Calculated properties

Formula, Symmetry, Case, Method, Remark, Result
YbRh2, Fd-3m, "Ir substituting for Rh, 1 in 16", GGA-PBEsol, -, DOS spin polarization near E_F -25.99 %; largest single-site spin moment (m_max) 0.256 μ_B
La4 Ni3 O8, "I4/mmm, tetragonal", -, r2SCAN+rVV10, -, DOS spin polarization near E_F -31.34 %; largest single-site spin moment (m_max) 0.741 μ_B
rhombohedral LaNiO3, -, "vanadium dopant on a Ni site, doped with 12.5% vanadium", GGA-PBEsol, -, DOS spin polarization near E_F -8.01 %; net μ_spin per cell 3.349 μ_B; largest single-site spin moment (m_max) 0.774 μ_B
Al2 Co2 Cu3(11-20) slab, "R3m, rhombohedral", thickness t = 5.2 Å, r²SCAN, doubtful, DOS spin polarization near E_F -24.01 %